Computed values

| Compound | System | Theory | Remark | Result |
|---|---|---|---|---|
| bare TaN(100), cubic phase, distorted | tetrakis(dimethylamido)hafnium adsorbed on a full inhibitor layer of 3-hexyne (bound by hexyne → C6H9* + ½ H2; 3.2 per nm²), less one molecule per cell,, A = 1.54 nm² per cell | transition-state theory on r²SCAN+rVV10 | not checked against measurements; its electronic state is in doubt; the ideal slab's distortion is peculiar to this cell; with estimated vibrations | Arrhenius activation energy of molecular desorption (250 °C) 1.00 eV; log10 of the prefactor of molecular desorption in s⁻¹ (250 °C) 19.1; log10 of the rate constant of molecular desorption in s⁻¹ (150 °C) 7.2; log10 of the rate constant of molecular desorption in s⁻¹ (250 °C) 9.5; log10 of the rate constant of molecular desorption in s⁻¹ (350 °C) 11.0 |
| Cu2O(100) with a bridging-OH density of 5.6 nm⁻² (copper native-oxide model), holding the O-MoO2Br* left when MoO2Br2 reacts with O-H* and releases HBr | H2 adsorbed, A = 1.43 nm² per cell | HSE06-D3(BJ)//r²SCAN+rVV10 | not checked against measurements | molecular adsorption energy (negative if bound) -0.07 eV |
| amorphous SiO2 with 4.1 OH per nm² | reaction O-H* + CoCp(CO)2 → O-Co(CO)2* + CpH (CoCp(CO)2 = dicarbonyl(cyclopentadienyl)cobalt) at a full inhibitor layer of bis(dimethylamino)dimethylsilane (bound by SiMe2(NMe2)2 + H* → SiC4H12N* + C2H7N; 2.1 per nm²), 1.45 nm² cell | r²SCAN+rVV10 | one patch of a glass that a learned potential made; the slab has a lower form | Bader charge of the reacting O atom at the transition state -1.51 e; Bader charge of the reacting H atom at the transition state 0.40 e; Bader charge of the reacting Co atom at the transition state 0.80 e; Bader charge of the reacting C atom at the transition state -0.17 e |
| Ru (0001), bare | reaction Ru(EtCp)2 → C14H17Ru* + H* (by C-H scission; Ru(EtCp)2 = bis(ethylcyclopentadienyl)ruthenium) at a full inhibitor layer of (diethylamino)trimethylsilane (bound by SiMe3(NEt2) → SiC7H18N* + ½ H2; 1.9 per nm²), A = 1.57 nm² per cell | optB88-vdW//r²SCAN+rVV10 | not checked against measurements; the inhibitors move aside, over an unknown barrier | transition-state energy (relative to the separated reactants) 0.53 eV; activation barrier (from the adsorbed state) 1.34 eV; shift of the transition-state energy by the inhibitor (inhibited less uninhibited surface, each at its best site) 2.21 eV; reaction energy (from the separated reactants to the adsorbed products) -0.18 eV |
| Cu (111), bare | reaction SiH2(NEt2)2 → C8H21N2Si* + H* (by C-H scission; SiH2(NEt2)2 = bis(diethylamino)silane) at a full inhibitor layer of aniline (bound by aniline → C6H6N* + ½ H2; 5.4 per nm²), A = 1.48 nm² per cell | optB88-vdW//r²SCAN+rVV10 | not checked against measurements; a surface atom is drawn up, over an unknown barrier; from a constrained structure, not a true saddle | transition-state energy (relative to the separated reactants) 1.88 eV; activation barrier (from the adsorbed state) 2.65 eV; shift of the transition-state energy by the inhibitor (inhibited less uninhibited surface, each at its best site) 2.04 eV |
| 2×1-reconstructed Si(100) with both atoms of each dimer terminated by one Cl apiece | reaction Cl* + Hf(NEtMe)4 → NEtMe* + HfCl(NEtMe)3 (Hf(NEtMe)4 = tetrakis(ethylmethylamido)hafnium), A = 1.18 nm² per cell | HSE06-D3(BJ)//r²SCAN+rVV10 | r2SCAN+rVV10 missed its lab check on barriers; a lower path may exist; an electron probably moves on adsorption; crowded by its periodic images | activation barrier (from the adsorbed state) 1.43 eV |
| W (110), bare | reaction HfCp(NMe2)3 → Hf(C5H5)(NMe2)2* + NMe2* (HfCp(NMe2)3 = (cyclopentadienyl)tris(dimethylamido)hafnium) at a full inhibitor layer of butyltrihydroxysilane (bound by Si(nBu)(OH)3 → SiC4H11O3* + ½ H2; 5.4 per nm²), less one molecule per cell,, 1.48 nm² slab cell, gas phase at 10 Pa | transition-state theory on rev-vdW-DF2//r²SCAN+rVV10 | not checked against measurements; from a constrained structure, not a true saddle; the reference layer relaxed to a lower form; with estimated vibrations | log10 of the rate constant of the reaction from the adsorbed state in s⁻¹ (250 °C) -78.2 |
| pristine TiN(100) | reaction InMe3 → InMe2* + Me* (InMe3 = trimethylindium) at a full inhibitor layer of butanethiol (bound by BuSH → C4H9S* + ½ H2; 5.6 per nm²), less one molecule per cell,, 1.78 nm² slab cell, gas phase at 10 Pa | transition-state theory on rev-vdW-DF2//r²SCAN+rVV10 | not checked against measurements; from a constrained structure, not a true saddle; its electronic state is in doubt; the inhibitors move aside, over an unknown barrier; the reference layer relaxed to a lower form; the top may be a constrained point on the way into the layer; with estimated vibrations | log10 of the rate constant of the reaction from the adsorbed state in s⁻¹ (250 °C) 0.8 |
| amorphous Si3N4 with 4.3 NH2 and 4.3 NH per nm² | reaction C4H11O3Si* + H2 → Si(nBu)(OH)3 + H* at a full inhibitor layer of butyltrihydroxysilane (bound by Si(nBu)(OH)3 + NH2* → SiC4H11O3* + NH3; 3.4 per nm²), 1.16 nm² cell, gas at 10 Pa | transition-state theory on HSE06-D3(BJ)//r²SCAN+rVV10 | r2SCAN+rVV10 missed its lab check on layers' densities and losses; its edge-sharing tetrahedra may be unusually reactive; one patch of a glass that a learned potential made; the slab has a lower form | log10 of the net rate per site in s⁻¹, ignoring competing reactions (150 °C) -31.7; log10 of the net rate per site in s⁻¹, ignoring competing reactions (250 °C) -25.2; log10 of the net rate per site in s⁻¹, ignoring competing reactions (350 °C) -20.8; log10 of the net rate per site in s⁻¹, ignoring competing reactions (450 °C) -17.6 |
| amorphous HfO2 with 6.7 OH per nm² | bis(ethylcyclopentadienyl)ruthenium adsorbed on a full inhibitor layer of bis(dimethylamino)dimethylsilane (bound by SiMe2(NMe2)2 + H* → SiC4H12N* + C2H7N; 1.7 per nm²), less one molecule per cell,, 1.19 nm² cell | ωB97M-V//r²SCAN+rVV10 | not checked against measurements; one patch of a glass that a learned potential made | molecular adsorption energy (negative if bound) -1.44 eV |
| amorphous WO3 with 4.1 OH per nm² (a model of tungsten's native oxide) | tetrakis(dimethylamido)molybdenum adsorbed, 1.46 nm² cell, gas at 10 Pa | transition-state theory on r²SCAN+rVV10 | not checked against measurements; one patch of a glass that a learned potential made | log10 of the equilibrium fractional coverage by the intact molecule, ignoring reactions (250 °C) -0.1 |
| amorphous MoO3 slab with a surface OH density of 4.1 per nm², modeling the native oxide on molybdenum | HfCl4 adsorbed on a full inhibitor layer of pyridine (bound by pyridine → C5H4N* + H*; 2.0 per nm²), less one molecule per cell,, A = 1.46 nm² per cell | transition-state theory on HSE06-D3(BJ)//r²SCAN+rVV10 | not checked against measurements; a better pose may have been missed; one patch of a glass that a learned potential made; with estimated vibrations | Arrhenius activation energy of molecular desorption (250 °C) 1.68 eV; log10 of the rate constant of molecular desorption in s⁻¹ (150 °C) -1.7; log10 of the rate constant of molecular desorption in s⁻¹ (250 °C) 2.1; log10 of the rate constant of molecular desorption in s⁻¹ (350 °C) 4.7 |
| amorphous Ta2O5 with 4.7 OH/nm² | reaction Ru(cymene)(chd) → Ru(cymene)* + chd (Ru(cymene)(chd) = (1,3-cyclohexadiene)(p-cymene)ruthenium), A = 1.27 nm² per cell | optB88-vdW//r²SCAN+rVV10 | not checked against measurements; one patch of a glass that a learned potential made; the slab has a lower form | reaction energy (from the separated reactants to the adsorbed products) 0.57 eV; reaction energy (from the separated reactants to the separated products) 1.49 eV; desorption energy of the gaseous product 0.92 eV |
| Si0.5Ge0.5(100)-(2×1) with the dangling bond of each dimer atom saturated by one Cl | reaction PH2(tBu) → PH(tBu)* + H* (PH2(tBu) = (tert-butyl)phosphine), A = 1.22 nm² per cell | r²SCAN+rVV10 | not checked against measurements; one random arrangement of the alloy | reaction energy (from the separated reactants to the adsorbed products) 0.24 eV |
| Co (0001), bare | reaction Si(nPr)(OMe)3 → Si(nPr)(OMe)2* + OMe* (Si(nPr)(OMe)3 = trimethoxy(propyl)silane), A = 1.47 nm² per cell | r²SCAN+rVV10 | - | Bader charge of the reacting Si atom at the transition state 2.31 e; Bader charge of the reacting O atom at the transition state -1.20 e |
| amorphous Al2O3 with 7.2 OH/nm² | reaction O-H* + MoO2(acac)2 → O-MoO2(acac)* + Hacac (MoO2(acac)2 = bis(acetylacetonato)dioxomolybdenum) at a full inhibitor layer of acetic acid (bound by AcOH + OH* → C2H3O2* + H2O; 5.4 per nm²), 1.11 nm² slab cell, gas phase at 10 Pa | transition-state theory on optB88-vdW//r²SCAN+rVV10 | not checked against measurements; crowded by its periodic images; one patch of a glass that a learned potential made; the inhibitors move aside, over an unknown barrier; the reference layer relaxed to a lower form; the slab has a lower form; with estimated vibrations | log10 of the net rate per site in s⁻¹, ignoring competing reactions (150 °C) -22.4; log10 of the net rate per site in s⁻¹, ignoring competing reactions (250 °C) -19.0; log10 of the net rate per site in s⁻¹, ignoring competing reactions (350 °C) -16.7 |
| disordered RuO2 layer on Ru(0001), with 3.8 OH per nm² (a model of ruthenium's native oxide) | reaction HfCp2Cl2 → Hf(C5H5)Cl2* + C5H5* (with further changes of bonds; HfCp2Cl2 = dichlorobis(cyclopentadienyl)hafnium), A = 1.57 nm² per cell | rev-vdW-DF2//r²SCAN+rVV10 | r2SCAN+rVV10 missed its lab check on barriers; a lower path may exist; its electronic state is in doubt; one patch of a glass that a learned potential made; other bonds change too | transition-state energy (relative to the separated reactants) -0.19 eV |
| GaN(0001) with 75% of the surface Ga atoms bearing OH and 25% bearing H2O | reaction Ru(tmm)(CO)3 → Ru(tmm)(CO)2* + CO (Ru(tmm)(CO)3 = tricarbonyl(trimethylenemethane)ruthenium), A = 1.05 nm² per cell | r²SCAN+rVV10 | this method missed its lab check on barriers; the polar slab has an unscreened field; the slab has a lower form | activation barrier (from the adsorbed state) 1.71 eV; transition-state energy (relative to the separated reactants) 1.18 eV |
| hydroxylated wurtzite ZnO(0001) (5.6 bridging OH/nm²) | reaction O-H* + MoF6 → O-MoF5* + HF (with that O pulled off the surface in the product's settled form), 1.08 nm² slab cell, gas phase at 10 Pa | transition-state theory on optB88-vdW//r²SCAN+rVV10 | not checked against measurements; the polar slab has an unscreened field | Arrhenius activation energy of desorption of the gaseous product (250 °C) 0.51 eV; log10 of the rate constant of desorption of the gaseous product in s⁻¹ (250 °C) 10.4 |
| bare Pt(111) | tetrakis(dimethylamido)hafnium adsorbed on a full inhibitor layer of butylphosphonic acid (bound by BuPO3H2 → PC4H10O3* + ½ H2; 4.8 per nm²), 1.67 nm² cell | transition-state theory on r²SCAN+rVV10 | not checked against measurements; with estimated vibrations | Arrhenius activation energy of molecular desorption (250 °C) 1.21 eV; log10 of the prefactor of molecular desorption in s⁻¹ (250 °C) 23.0; log10 of the rate constant of molecular desorption in s⁻¹ (150 °C) 8.5; log10 of the rate constant of molecular desorption in s⁻¹ (250 °C) 11.3 |
| bare Ru(0001) versus amorphous HfO2 with 6.7 OH per nm² | initial uptake of dimethylbis(methylcyclopentadienyl)hafnium with no inhibitor, precursor at 10 Pa | transition-state theory on r²SCAN+rVV10 (no better than guessing on published processes) | this method missed its lab check on sticking probabilities; first steps on ideal surfaces, not a film's selectivity; one patch of a glass that a learned potential made; the limits are for a further step that takes 1 s or no time; this approach missed its lab check on selectivity; uptake on HfO2 is rough; uptake on Ru(0001) may be too high | lower limit of log10 of the uptake rate on Ru(0001) over that on HfO2 (150 °C) 0.0; upper limit of log10 of the uptake rate on Ru(0001) over that on HfO2 (150 °C) 1.5 |
| bare C54-TiSi2(001) | H2O adsorbed on a full inhibitor layer of pyridine (bound by pyridine → C5H4N* + H*; 3.8 per nm²), 1.57 nm² cell | transition-state theory on r²SCAN+rVV10 | this method missed its lab check on layers' densities and losses; the slab has a lower form | Arrhenius activation energy of molecular desorption (250 °C) 0.34 eV; log10 of the prefactor of molecular desorption in s⁻¹ (250 °C) 16.3; log10 of the rate constant of molecular desorption in s⁻¹ (150 °C) 12.2; log10 of the rate constant of molecular desorption in s⁻¹ (250 °C) 13.0 |